First-principles data

hydroxylated α-Al2O3(0001), with 15.3 bridging OH per nm², Co atom (in C5H5Co; bonded to 5 C, and to 3 O of the surface) of the adsorbed product of the step O-H* + CoCp2 → O-Co(C5H5)* + CpH, coverage 0.73 per nm² | r2SCAN ΔSCF on r2SCAN+rVV10 geometries (remark: not checked against measurements; the program warned about the relaxation's electronic state; the product may have lower forms; about the mean of a spin-split line; functionals disagree widely; less sure for a transition metal in a compound) | initial-state part of the Co 2p3/2 shift (relative to Co bonded to 7 C in gaseous CoCp(CO)2): -1.97 eV